- CoCu2Fe2 (P2/m, No. 10): DFT (PBEsol) crystal density 8.903 g/cm³, ⟨d_NN⟩ 2.455 Å, unit-cell edge length a 4.405 Å, lattice parameter b 2.476 Å, c 10.34 Å, β (conventional cell) 100.1 °
- barium trisulfide (BaS3) (P-421m, No. 113): DFT (PBEsol) crystal density 4.099 g/cm³, ⟨d_NN⟩ 2.357 Å, unit-cell edge length a 6.793 Å, c 4.099 Å, d_avg (S site to first-shell neighbours) 2.082 Å [measured: density = 3.94 g/cm³, a = 6.871, c = 4.168 Å (single crystal, X-ray diffraction)]
- Cu2LaPt2 (P4/mmm, No. 123): r2SCAN meta-GGA crystal density 11.73 g/cm³, ⟨d_NN⟩ 2.652 Å, unit-cell edge length a 4.061 Å, c 5.634 Å, mean Cu-site bond distance (CN = 4) 2.525 Å
- Au4H4SSe3 (Cm, No. 8): rVV10 crystal density 7.101 g/cm³, ⟨d_NN⟩ 1.783 Å, unit-cell edge length a 12.53 Å, lattice parameter b 7.215 Å, c 6.331 Å, β (conventional cell) 119.9 °
- BaS4W (I41/a, No. 88): r2SCAN meta-GGA crystal density 4.310 g/cm³, ⟨d_NN⟩ 2.369 Å, unit-cell edge length a 6.518 Å, c 16.30 Å, d_avg (S site to first-shell neighbours) 2.193 Å
- GeSi3Ta2 (Cm, No. 8): r2SCAN meta-GGA crystal density 9.636 g/cm³, ⟨d_NN⟩ 2.683 Å, unit-cell edge length a 8.860 Å, lattice parameter b 3.296 Å, c 6.595 Å, β (conventional cell) 111.8 °
- F6NbZr (Fm-3m, No. 225): r2SCAN meta-GGA crystal density 3.445 g/cm³, unit-cell edge length a 8.315 Å
- In3VZr2 (R-3m, No. 166): r2SCAN meta-GGA crystal density 7.606 g/cm³, ⟨d_NN⟩ 2.934 Å, unit-cell edge length a 5.690 Å, c 13.50 Å, mean In-site bond distance (CN = 6) 2.825 Å
- CZr5 (R-3m, No. 166): DFT (PBEsol) crystal density 6.586 g/cm³, ⟨d_NN⟩ 2.692 Å, unit-cell edge length a 3.237 Å, c 39.02 Å, d_avg (Zr site to first-shell neighbours) 3.074 Å
- Ta4VW (P4/mmm, No. 123): r2SCAN meta-GGA crystal density 15.71 g/cm³, ⟨d_NN⟩ 2.760 Å, unit-cell edge length a 3.223 Å, c 9.759 Å, mean V-site bond distance (CN = 8) 2.740 Å
- Ge3Hf4SiTa4 (Amm2, No. 38): DFT (PBEsol) crystal density 13.11 g/cm³, ⟨d_NN⟩ 2.725 Å, unit-cell edge length a 5.404 Å, lattice parameter b 5.405 Å, c 14.60 Å, mean Hf-site bond distance (CN = 5) 2.764 Å
- CdHgTe4Zn2 (P-4m2, No. 115): r2SCAN meta-GGA crystal density 6.223 g/cm³, ⟨d_NN⟩ 2.707 Å, unit-cell edge length a 4.472 Å, c 12.73 Å, mean Hg-site bond distance (CN = 4) 2.827 Å
- AgMg2Ni (Fm-3m, No. 225): r2SCAN meta-GGA crystal density 5.651 g/cm³, ⟨d_NN⟩ 2.738 Å, unit-cell edge length a 6.324 Å, mean Ni-site bond distance (CN = 8) 2.738 Å
- Co5Nb2Ni (Cmmm, No. 65): r2SCAN meta-GGA crystal density 9.200 g/cm³, ⟨d_NN⟩ 2.545 Å, unit-cell edge length a 5.125 Å, lattice parameter b 7.427 Å, c 5.114 Å, avg. distance from Co to its 12 NNs 2.581 Å
- BiInO6Sr2 (C2/m, No. 12): r2SCAN meta-GGA crystal density 6.937 g/cm³, ⟨d_NN⟩ 2.181 Å, unit-cell edge length a 10.13 Å, lattice parameter b 5.848 Å, c 5.904 Å, β (conventional cell) 125.4 °
- Ge2LuPd2 (I4/mmm, No. 139): r2SCAN meta-GGA crystal density 9.958 g/cm³, ⟨d_NN⟩ 2.587 Å, unit-cell edge length a 4.188 Å, c 10.14 Å, mean Ge-site bond distance (CN = 5) 2.466 Å
- MgGa2 (P-62m): r2SCAN meta-GGA crystal density 4.884 g/cm³, ⟨d_NN⟩ 2.929 Å, unit-cell edge length a 5.155 Å, c 4.838 Å, mean Ga-site bond distance (CN = 12) 2.969 Å
- Ba2PbSSe3Sn (Pm, No. 6): DFT (PBEsol) crystal density 5.886 g/cm³, ⟨d_NN⟩ 2.999 Å, unit-cell edge length a 7.647 Å, lattice parameter b 4.409 Å, c 7.725 Å, β (conventional cell) 109.6 °
- InNaSe3Zr (P21/m, No. 11): r2SCAN meta-GGA crystal density 5.005 g/cm³, ⟨d_NN⟩ 2.767 Å, unit-cell edge length a 7.926 Å, lattice parameter b 3.920 Å, c 9.995 Å, β (conventional cell) 95.39 °
- GePtY2 (Amm2, No. 38): r2SCAN meta-GGA crystal density 8.163 g/cm³, ⟨d_NN⟩ 2.871 Å, unit-cell edge length a 4.255 Å, lattice parameter b 3.928 Å, c 10.85 Å, mean Pt-site bond distance (CN = 9) 2.958 Å
- CaHfAu2 (P4/mmm): r2SCAN meta-GGA crystal density 11.77 g/cm³, ⟨d_NN⟩ 2.959 Å, unit-cell edge length a 3.458 Å, c 7.225 Å, mean Au-site bond distance (CN = 5) 2.896 Å
- Al2O5Si (Cmcm, No. 63): r2SCAN meta-GGA crystal density 3.656 g/cm³, ⟨d_NN⟩ 1.774 Å, unit-cell edge length a 3.530 Å, lattice parameter b 9.182 Å, c 9.083 Å, mean Si-site bond distance (CN = 6) 1.799 Å [measured: Al2O5Si (phase not stated): density = 3.145 g/cm³]
- Rb2K2Ag2AsP (Pm): HSE06 hybrid DFT crystal density 3.796 g/cm³, ⟨d_NN⟩ 2.962 Å, unit-cell edge length a 6.368 Å, lattice parameter b 6.138 Å, c 6.601 Å, β (conventional cell) 104.6 °
- AuCrO2 (R-3m, No. 166): r2SCAN meta-GGA (remark: not the ground state) crystal density 9.709 g/cm³, ⟨d_NN⟩ 2.016 Å, unit-cell edge length a 3.014 Å, c 18.33 Å, mean Cr-site bond distance (CN = 6) 1.995 Å